Calculated properties

1. elementary step CH2CH* + O* → CH2C* + OH* on Rh(100): harmonic transition-state theory on optB88-vdW//rev-vdW-DF2 (remark: the same calculation in rev-vdW-DF2 missed its lab check on barriers) log10 of the forward rate constant in site⁻¹ s⁻¹ at 200 °C and unit coverages 3.6, log10 of the forward rate constant in site⁻¹ s⁻¹ at 300 °C and unit coverages 5.2, log10 of the forward rate constant in site⁻¹ s⁻¹ at 400 °C and unit coverages 6.4, 300 °C reverse rate constant per site at unit coverages, log10(k/s⁻¹) 2.2
2. oxygen interstitial (O_i) in the vicinity of the monolayer WSe2/a-HfO2 interface, at a depth of 6.8 Å in amorphous HfO2 from interface 2, bonded to 2 Hf + 1 O for q = 0 and to 3 Hf for q = -2: HSE06+D3(BJ) (remark: one site in one model; one charge is only metastable; its depth differs with its charge; this method missed its lab check) defect level (0/-2) above the valence band edge of monolayer WSe2 -0.25 eV, ε(0/-2) below the CBM of monolayer WSe2 2.00 eV, Fermi level above the amorphous HfO2 VBM at which charge states 0 and -2 have equal formation energy 2.06 eV, energy from the 0/-2 transition level up to the amorphous HfO2 CBM 3.49 eV
3. gaseous GeH4, name: germane: binary-encounter-Bethe (BEB) theory on G0W0 levels//ωB97X-D3(BJ) (remark: not checked against measurements) electron energy at the ionization cross section maximum 58 eV
4. monoclinic HfO2 (P21/c), Si on Hf's site next to Ta on Hf's site, in its lowest form at each charge: DD-r²SCAN (remark: not checked against measurements) lowest principal elastic dipole moment at charge -1 and E_F = E_v (positive sign: defect expands the lattice) -5.8 eV, intermediate principal value of the elastic dipole tensor (positive = expansive) for charge state -1, Fermi level at the VBM 7.7 eV, largest eigenvalue of the defect force-dipole tensor at charge -1, with the Fermi level at the valence band edge (positive when the defect expands the lattice) 11.0 eV
5. gas-phase ion-pair formation e⁻ + ZrH(iPr)3 → Zr(iPr)3⁺ (rearranged) + H⁻ + e⁻: B2GP-PLYP-D3(BJ)//ωB97X-D3(BJ) (remark: not checked against measurements) minimum energy thermochemically required for the reaction at 0 K 7.44 eV
6. monolayer α-In2Se3-type Al2SSe2 whose planes run S, Al, Se, Al, Se from the bottom, a polar form but with AbBaC stacking, at its own relaxed lattice constant, the polar form being the fourfold-metal-below one: r²SCAN+rVV10 (remark: not checked against measurements) total-energy difference E − E(polar) -4.96 meV per 5-atom cell
7. Mn5 cluster on freestanding monolayer MoS2 with one in 16 top S atoms missing, lowest total energy among the structures sampled, no cluster-surface reaction: rev-vdW-DF2 (remark: the same calculation in r2SCAN+rVV10 missed its lab check; each separated part has a vacancy of its own; rests on an intact structure that is metastable against reacting with the surface) energy released per atom when isolated adatoms aggregate into the cluster (positive if exothermic) -0.85 eV, detachment energy of one atom to an isolated adatom -1.00 eV, fragmentation energy into adsorbed clusters of 3 and 2 atoms 0.17 eV
8. two-dimensional WS2 monolayer, one impact of a neutral 25 eV Ar atom, normal incidence, impact parameter 0.49 Å to a topmost S and 1.42 Å to W at 1.6 Å below the top, T = 0 K: r²SCAN molecular dynamics (remark: not checked against measurements; one trajectory, not a mean) final kinetic energy of the scattered Ar atom 5.00 eV, fraction of incident energy retained by the reflected Ar 20.0 %, outgoing angle of the reflected argon atom with respect to the surface normal 10 °, change in flight direction of the Ar projectile on reflection 170 °
9. 4H-carborundum, chlorine dopant on a carbon site paired with a vanadium dopant on a silicon site, 4H polytype, charge +3, spin 1/2, on the quasi-cubic site of C and the quasi-cubic site of Si, about Cs symmetry, nucleus: Si with 4 C at 1.85 to 1.94 Å and 1 V at 2.62 Å, 2.62 Å from the atom with the most spin, mean of 2 alike: DD-PBE0 on HSE06 geometries integrated spin magnetization in the atom's Voronoi volume 0.014 electrons
10. α-cristobalite SiO2(101) with a single-silanol density of 4.9 nm⁻², band of the Si-O stretch of OH bonded to Mg and Si (one mode per cell) at the reacting site after the step O-SiMe3* + MgCp2 → O-Mg(C5H5)* + Si(C5H5)Me3 (earlier: SiMe3(NMe2) binds at O-H and loses NMe2 as HNMe2), simulation cell of 1.6 nm²: rev-vdW-DF2 (remark: such values missed their lab check in r2SCAN+rVV10; the product may have lower forms) harmonic frequency 821 cm-1
11. wurtzite AlN (P63mc), Mo on Al's site, charge +1, spin 1, about C3v symmetry, nucleus: Al with 4 N at 1.89 to 1.91 Å, 3.22 Å from the atom with the most spin, mean of 3 alike: r²SCAN on HSE06 geometries (remark: the isotropic part lacks core polarization) ²⁷Al Fermi contact coupling A_iso 8.57 MHz, axial part b of the aluminum-27 hyperfine interaction (A∥ = A_iso + 2b) 0.97 MHz
12. Ir (iridium) (Fm-3m), complex of substitutional Al_Ir with off-centre F_Ir, 108-site supercell, pair separation 4.41 Å, lattice-site separation 4.72 Å, 1 common host neighbor, F coordinated by 3 Ir: r2SCAN meta-GGA (remark: this method missed its lab check on indium's pairs in Cu and Ag; may include binding to the vacancy beside F) pair binding energy (positive when binding is favorable) 0.072 eV
13. single Co adatom on a coherently strained Cu bilayer on a substrate of Ru(0001): RPBE (remark: the same calculation in r2SCAN+rVV10 missed its lab check on metal adatoms; the added element's arrangement is assumed) adatom adsorption energy E_ads (gas-phase atom as zero, negative if bound) -2.342 eV
14. near-interface V_Si for HfO2/SiO2 on Si0.75Ge0.25(001) with the in-plane lattice constant of Si, Si0.75Ge0.25 side of interface 4, 1.6 Å in, lower Si0.75Ge0.25 (001) face against SiO2, 4 Si first neighbours: r2SCAN meta-GGA (remark: one site in one model; the defect moves or rebonds away from this site; includes a wider rearrangement of the stack; not converged with the cell's size; the same calculation in HSE06 missed its lab check) defect effective U parameter centered on charge state +1 0.57 eV, defect effective U parameter centered on charge state 0 0.90 eV
15. a-InGaO (In:Ga = 1:2), O atom (bonded to 2 In and 1 Ga; 1.64 Å from the defect) at an O vacancy holding two H (charge +2; as one H on metal and a hydroxyl; the missing O was bonded to 1 In and 2 Ga; nearest metals Ga at 1.9 Å, In at 2.2 Å, Ga at 2.5 Å, Ga at 2.8 Å and Ga at 3.6 Å): r2SCAN meta-GGA (remark: not checked against measurements; a learned potential made the glass; without the cell's charged background, about 0.2 eV higher per unit of positive charge; with the core hole its sign may differ) initial-state contribution to the O 1s binding energy shift from the average over O atoms in the defect-free film -0.23 eV, O 1s BE shift (initial state only, same atom, defective minus pristine) 0.45 eV
16. diffusion of the pair of substitutional P and a vacancy on Si sites along the Σ5 (310)[001] symmetric tilt grain boundary in fluorite NiSi2: RPBE (remark: not checked against measurements; a lower path may exist) migration barrier E_m, [001] direction 1.60 eV, migration barrier E_m, [1-30] direction 1.84 eV, lowest activation energy for migration along the boundary minus that in the bulk 0.32 eV, migration barrier in the easiest direction minus the bulk's, plus the segregation energy -0.38 eV
17. uncovered (110) face of tungsten, surface W atom (bonded to 10 W, and to 2 C of the adsorbate; 0.1 Å above the adsorbate-free surface's top heavy atom; one of 2 alike) beside intact adsorbed Pt(MeCp)Me3, adsorbed at a surface density of 0.88 × 10¹⁴ per cm²: r²SCAN on r²SCAN+rVV10 geometries (remark: partly dissociated, with a bond stretched by over 18%; at best metastable, as a reacted form is lower) ground-state Bader charge of W 0.24 e, q_Bader(W) with the core hole (hole charge included) -0.35 e, peak-to-peak variation of the initial-state tungsten 4f7/2 shift among like atoms 0.07 eV
18. parallel bilayer of GaSe-type AlS midway between AbbA BccB and AbbA CaaC stacking, stacking sequence read from the bottom up, capital letters denote anions: HSE06-D3(BJ) on r²SCAN+rVV10 geometries (remark: not checked against measurements; sensitive to the layer spacing, which this method didn't relax) ΔE_stack w.r.t. AbbA BccB 15.83 meV per unit cell
19. hydrogen interstitial defect in a-In-Sb-O, In/Sb = 5/1: HISS (remark: a learned potential made the glass; not checked against measurements; some of its traps are shallow in r2SCAN, and may ionise in a larger cell) σ[E(OH + 2 adjacent trapped e⁻) − E(hydride)] across sites for q = -1 0.43 eV
20. bare TiN (100) substrate, surface Ti atom (bonded to H and 5 N; 0.1 Å above the adsorbate-free surface's top heavy atom) beside the adsorbed product of the step H2S → SH* + H* (H2S dissociates at a bond to H), adsorbed at a surface density of 0.86 × 10¹⁴ per cm²: PBEsol ΔSCF on r²SCAN+rVV10 geometries (remark: its lab check passed, but had no case like this; its calibration, in a metal, may not carry over; the product may have lower forms) E_B(Ti 2p3/2) (E_F = 0, calibrated to one experimental line) 454.89 eV
21. HfZrO4 (hafnium zirconate) (Cmmm), point defect As_O, Wyckoff site 4g with 1 Hf and 2 Zr neighbors at an average distance of 2.10 Å, under the growth conditions most favorable to the defect, Δμ_As = 0 eV and Δμ_O = -4.18 eV relative to the elemental phases: r²SCAN with HSE06 band edges (remark: the host itself is unstable; the chemical potentials are unsure; an unsure finite-size correction; not checked against measurements) defect formation energy ΔH_D,q (q = +6, E_F = E_V) -9.54 eV
22. TaB2 (tantalum diboride) (P6/mmm), point defect In_Ta: r2SCAN meta-GGA Bader charge on In 1.37 e, magnetic moment on the In atom 0 μB, defect relaxation volume 4.6 Å³, shortest indium-boron distance 2.47 Å, shortest indium-tantalum distance 3.09 Å
23. amorphous phase of In-Ga-Zn-O with 1:4:1 cation stoichiometry, undefected: LAK on r²SCAN geometries (remark: such values missed their lab check; a learned potential made the glass) mean size of the quadrupole coupling C_Q of ⁶⁷Zn, highest of 8 quenched samples 26.6 MHz, 1σ spread in mean magnitude of C_Q for ⁶⁷Zn between 8 independently quenched samples 2.2 MHz, mean size of the quadrupole coupling C_Q of ⁷¹Ga, mean over 8 quenched samples 16.2 MHz, gallium-71 mean absolute C_Q (min of 8 quenched samples) 15.8 MHz, gallium-71 mean absolute C_Q (max of 8 quenched samples) 17.4 MHz, 1σ variation of the mean ⁷¹Ga C_Q magnitude across 8 quenched samples 0.5 MHz
24. amorphous InGaZnO4, reaction Ga-O + NH3 → Ga-NH2 + H-O of one molecule with one Ga-O bond, lowest found in a search over such bonds: rev-vdW-DF2 on r²SCAN+rVV10 geometries (remark: barely checked against measurements; a learned potential made the glass; probably about 0.2 eV too low, to judge by coupled cluster on molecules; the search is unsure in glasses with a metal) transition state energy E_TS (referenced to the free gas and pristine glass) 0.42 eV
25. RuAl (ruthenium monoaluminide) (Pm-3m), isolated [111] nanowire with a diameter of 0.44 nm, made, 6 atoms per unit cell, composition Al3Ru3: PBEsol on rescaled r²SCAN geometries Fermi-level DOS per atom 0.677 states/(eV atom)
26. pristine (0001) face of beta-Si3N4, band of the rock of CH3 bonded to Si (the highest in wavenumber of 3 such; one mode per cell) at the reacting site after the step SiMe3(NMe2) → SiMe3* + NMe2*, simulation cell of 1.5 nm²: rev-vdW-DF2 (remark: not checked against measurements; the product may have lower forms) infrared band strength per cell for out-of-plane polarisation 18 km/mol
27. Si_Ge point defect in unsupported puckered 2D GeSe: HSE06 hybrid DFT (remark: the defect holds the carrier little better than the perfect sheet does; one charge is never the lowest in HSE06 (negative U); such values missed their lab check) charge-state transition level (0/−1) referenced to the VBM 2.08 eV, charge-state transition level (0/−1) under the CBM -0.18 eV, ε(0/-1) − E_vac -3.03 eV
28. reaction MoCp(CO)2(NO)* + H* → Mo(CO)2(NO)* + CpH* on Mo(111): rev-vdW-DF2 (remark: this method puts whole depositions too far uphill; an adsorbate's ring lies on the surface, and has nearly left its metal) energy change of the surface reaction, each species adsorbed on its own 0.46 eV
29. a-GaZnO (Ga:Zn = 2:1), O atom (bonded to 2 Ga and 1 Zn at 1.85 to 1.95 Å), pristine, quenched model 6: LAK on r²SCAN geometries (remark: such values missed their lab check; a learned potential made the glass) nuclear quadrupole coupling constant C_Q of ¹⁷O -3.36 MHz
30. (01-12)-oriented InF3 surface, ligand transfer F* + SiCl4 → Cl* + SiFCl3, which hands Cl to a top In atom (originally bonded to 6 F; already with 2 Cl in place of as many F), cell area 1.17 nm²: r²SCAN+rVV10 (remark: this method missed its lab check on barriers; a higher saddle may lie on the way; the saddle covers only a later part of the step) E(TS) − E(adsorbed state) 1.35 eV, E_TS − E_separated reactants 0.87 eV, effective activation energy E_a,eff (largest uphill climb from any state to a later one, desorption included) 1.35 eV
31. interstitial C close to the interfaces between SiO2 and both polar basal faces of 4H-SiC (model 3), 0.6 Å into the amorphous SiO2 from interface 2, the C face, (000-1), of 4H-SiC against SiO2, bonded to 1 C + 1 O at charge +2, bonded to 1 C + 1 H + 1 O + 1 Si at charge -2, Fermi level at the VBM of 4H-SiC, against graphite: HSE06 hybrid DFT (remark: one site in one model; includes a wider rearrangement of the stack; the defect moves or rebonds away from this site; not checked against measurements) ΔE_f, charge state -2 8.40 eV
32. α-aluminium oxide (R-3c), nearest-neighbor Hf_Al–v_Al pair, charge +2, spin 2, about C1 symmetry, nucleus: O with 4 Al at 1.89 to 2.04 Å, 5.11 Å from the atom with the most spin: PBEsol on HSE06 geometries (remark: the ground state is unsure) isotropic ¹⁷O hyperfine constant A_iso -6.04 MHz, uniaxial hyperfine constant b of the oxygen-17 nucleus (A∥ = a + 2b) -9.65 MHz, oxygen-17 quadrupole coupling constant (QCC) -2.06 MHz, integrated spin magnetization in the atom's Voronoi volume 0.238 electrons